At the r2SCAN+rVV10 level, (3-dimethylaminopropyl)dimethylindium adsorbed on hydroxylated wurtzite ZnO(0001), with 5.6 bridging OH per nm² (0.92 intact molecules per nm²) (remark: partly dissociated, with a bond stretched by over 18%; the slab has an unscreened polarization field; a bond of the surface opens) shows a shortest adsorbate–surface In–O distance of 2.20 angstrom, a shortest adsorbate–surface N–Zn distance of 2.14 angstrom, a largest Δd(In-N) on adsorption of 2.430 angstrom and a largest Δd(In-C) on adsorption of 0.022 angstrom.
At the r2SCAN+rVV10 level, InMe3 adsorbed on hydroxylated bixbyite In2O3(111), with 3.4 bridging OH per nm² (0.56 intact molecules per nm²) (remark: at best metastable, as a reacted form is lower in r2SCAN+rVV10) shows a shortest adsorbate–surface In–O distance of 2.27 angstrom and a largest Δd(In-C) on adsorption of 0.053 angstrom.
According to r2SCAN+rVV10, In(NMe2)3 adsorbed on hydroxylated α-Al2O3(0001), with 15.3 bridging OH per nm² (0.73 intact molecules per nm²) has a shortest adsorbate–surface In–O distance of 2.20 angstrom, a shortest O-H···N hydrogen bond length, from surface H to acceptor N of 1.65 angstrom, a largest Δd(In-N) on adsorption of 0.100 angstrom and a largest Δd(C-N) on adsorption of 0.010 angstrom.
According to r2SCAN+rVV10, (3-dimethylaminopropyl)dimethylindium adsorbed on amorphous InGaZnO4 with 6.9 OH per nm² (coverage 0.86 per nm², intact) (remark: partly dissociated, with a bond stretched by over 18%; one small patch, and a learned potential made the glass; the surface is metastable, as it has a lower form; a bond of the surface opens) has a shortest adsorbate–surface In–O distance of 2.25 angstrom, a shortest adsorbate–surface N–Zn distance of 2.14 angstrom, a largest Δd(In-N) on adsorption of 2.830 angstrom, a largest Δd(C-N) on adsorption of 0.022 angstrom and a largest Δd(In-C) on adsorption of 0.020 angstrom.
According to r2SCAN+rVV10, InMe3 adsorbed on TiN(111), with a full layer of O in the places of the next N (1.08 intact molecules per nm²) (remark: an idealized termination; at best metastable, as a reacted form is lower in r2SCAN+rVV10) has a shortest adsorbate–surface In–O distance of 2.59 angstrom and a largest Δd(In-C) on adsorption of 0.011 angstrom.
At the r2SCAN+rVV10 level, InMe3 adsorbed on bare rutile TiO2(110) (coverage 0.87 per nm², intact) (remark: at best metastable, as a reacted form is lower in r2SCAN+rVV10) shows a shortest adsorbate–surface In–O distance of 2.49 angstrom and a largest Δd(In-C) on adsorption of 0.054 angstrom.